Simulation summary

Ba2Pt3Cu (R-3m)
functional: r2SCAN meta-GGA
density of states within about 0.4 eV of the Fermi energy: 0.411 states/eV per atom
arithmetic mean of the Voigt and Reuss shear moduli: 34.23 GPa
polycrystalline Young's modulus (Hill): 92.02 GPa
C11: 156.1 GPa
C12: 75.05 GPa
C13: 67.29 GPa